Computed values

Q: What does r²SCAN+rVV10 give for Ag2(NH3)4SO4 (P-421c)?
A: The gap slope with pressure is -15.8 meV/GPa, the calculated gap slope with log volume is 0.49 eV, the calculated least direct gap slope with log volume is 0.49 eV and the hydrostatic bulk modulus is 31.1 GPa.

Task: estimate the r2SCAN result for LaGdO₃ (lanthanum gadolinium oxide) (#62).
Answer: gap slope with pressure -3.0 meV/GPa, calculated gap slope with log volume 0.40 eV, calculated least direct gap slope with log volume 0.43 eV, log moment slope with log volume 0.02 and hydrostatic bulk modulus 136 GPa

Task: estimate the r2SCAN result for low-temperature WLa₂O₆.
Answer: gap slope with pressure 2.7 meV/GPa, calculated gap slope with log volume -0.34 eV, calculated least direct gap slope with log volume -0.55 eV and hydrostatic bulk modulus 128 GPa

Q: What does r2SCAN give for wadeite-type SnK₂Si₃O₉?
A: The gap slope with pressure is 78.3 meV/GPa, the calculated gap slope with log volume is -6.10 eV, the calculated least direct gap slope with log volume is -5.64 eV and the hydrostatic bulk modulus is 77.8 GPa.

Q: What does r2SCAN give for SrO (strontium oxide) (#194)?
A: The gap slope with pressure is 45.1 meV/GPa, the calculated gap slope with log volume is -3.39 eV, the calculated least direct gap slope with log volume is -3.39 eV and the hydrostatic bulk modulus is 75.1 GPa.
When SrO (NaCl type, Fm-3m) is measured, the bulk modulus is 91 GPa (mean cation polyhedral modulus, equals crystal's by symmetry).

Q: What does r2SCAN give for CdMg₃O₄ (#31)?
A: The gap slope with pressure is 22.9 meV/GPa, the calculated gap slope with log volume is -2.75 eV, the calculated least direct gap slope with log volume is -3.22 eV and the hydrostatic bulk modulus is 120 GPa.

Q: What does r²SCAN+rVV10 give for TlInSiS4 (Pnma)?
A: The gap slope with pressure is -166 meV/GPa, the calculated gap slope with log volume is 3.16 eV, the calculated least direct gap slope with log volume is 3.09 eV and the hydrostatic bulk modulus is 19.0 GPa.

Task: estimate the r2SCAN result for 39H-SiC (P3m1).
Answer: gap slope with pressure 0.2 meV/GPa, calculated gap slope with log volume -0.04 eV, calculated least direct gap slope with log volume -0.30 eV and hydrostatic bulk modulus 228 GPa
When SiC (3C, F-43m) is measured, the pressure slope of the gap is -3.4 meV/GPa (indirect gap, linear coefficient, optical absorption). When SiC (phase not stated) is measured, the bulk modulus is 226 GPa (ceramic, ultrasonic pulse-echo).

Q: What does r²SCAN+rVV10 give for SnZrF₆ (#13)?
A: The gap slope with pressure is -4.4 meV/GPa, the calculated gap slope with log volume is 0.18 eV, the calculated least direct gap slope with log volume is 0.18 eV and the hydrostatic bulk modulus is 40.0 GPa.

Q: What does r²SCAN+rVV10 give for CsAuCl4 (C2/c)?
A: The gap slope with pressure is -42.9 meV/GPa, the calculated gap slope with log volume is 0.54 eV, the calculated least direct gap slope with log volume is 1.65 eV and the hydrostatic bulk modulus is 12.7 GPa.

Task: estimate the r²SCAN+rVV10 result for ZrS₃ (zirconium trisulfide) (#63).
Answer: gap slope with pressure -70.8 meV/GPa, calculated gap slope with log volume 2.48 eV, calculated least direct gap slope with log volume 2.44 eV and hydrostatic bulk modulus 35.0 GPa

Q: What does r2SCAN give for Rb2Be(SO4)2·2H2O (P21/c)?
A: The gap slope with pressure is 137 meV/GPa, the calculated gap slope with log volume is -3.82 eV, the calculated least direct gap slope with log volume is -3.83 eV and the hydrostatic bulk modulus is 27.9 GPa.

Task: estimate the r2SCAN result for CeLiF₅ (#88).
Answer: gap slope with pressure 2.2 meV/GPa, calculated gap slope with log volume -0.13 eV, calculated least direct gap slope with log volume -0.73 eV and hydrostatic bulk modulus 57.7 GPa

Q: What does r2SCAN give for BaAg2CuF6 (P21/c)?
A: The gap slope with pressure is 1.5 meV/GPa, the calculated gap slope with log volume is -0.08 eV, the log moment slope with log volume is 0.09 and the hydrostatic bulk modulus is 54.9 GPa.

Task: estimate the r²SCAN+rVV10 result for C₄H₅ON₂I (#2).
Answer: gap slope with pressure -58.1 meV/GPa, calculated gap slope with log volume 0.66 eV, calculated least direct gap slope with log volume 0.44 eV and hydrostatic bulk modulus 11.3 GPa

Q: What does r2SCAN give for AgTmS₂ (#109) (remark: 4f levels left out)?
A: The gap slope with pressure is 9.9 meV/GPa, the calculated gap slope with log volume is -0.69 eV and the hydrostatic bulk modulus is 69.9 GPa.

Task: estimate the r²SCAN+rVV10 result for Al2SbP (I-42d).
Answer: gap slope with pressure -20.3 meV/GPa, calculated gap slope with log volume 1.48 eV, calculated least direct gap slope with log volume 1.48 eV and hydrostatic bulk modulus 72.6 GPa

Q: What does r2SCAN give for Ho2ZrS5 (Pnma) (remark: 4f levels left out)?
A: The gap slope with pressure is -15.9 meV/GPa, the calculated gap slope with log volume is 1.47 eV, the calculated least direct gap slope with log volume is 1.47 eV and the hydrostatic bulk modulus is 92.1 GPa.

Task: estimate the r²SCAN+U result for Cr₃Sr₅O₁₂F (#4).
Answer: gap slope with pressure -1.6 meV/GPa, calculated gap slope with log volume 0.13 eV, calculated least direct gap slope with log volume 0.10 eV, log moment slope with log volume 0.15 and hydrostatic bulk modulus 77.1 GPa

Task: estimate the r²SCAN+rVV10 result for BSe (boron monoselenide) (#166).
Answer: gap slope with pressure -180 meV/GPa, calculated gap slope with log volume 5.48 eV, calculated least direct gap slope with log volume 2.06 eV and hydrostatic bulk modulus 30.5 GPa

Task: estimate the r2SCAN result for BaPtAs₂O₈ (#12).
Answer: gap slope with pressure 29.9 meV/GPa, calculated gap slope with log volume -1.70 eV, calculated least direct gap slope with log volume -2.84 eV and hydrostatic bulk modulus 56.7 GPa

Q: What does r2SCAN give for Zn₃CdO₄ (#156)?
A: The gap slope with pressure is -2.5 meV/GPa, the calculated gap slope with log volume is 0.33 eV, the calculated least direct gap slope with log volume is 0.33 eV and the hydrostatic bulk modulus is 133 GPa.

Task: estimate the r2SCAN result for NaMg(SO₄)F·2H₂O (#11).
Answer: gap slope with pressure 136 meV/GPa, calculated gap slope with log volume -5.98 eV, calculated least direct gap slope with log volume -6.37 eV and hydrostatic bulk modulus 43.8 GPa

Q: What does r²SCAN+rVV10 give for C₇H₄S₃ (#15)?
A: The gap slope with pressure is -105 meV/GPa, the calculated gap slope with log volume is 1.32 eV, the calculated least direct gap slope with log volume is 1.42 eV and the hydrostatic bulk modulus is 12.6 GPa.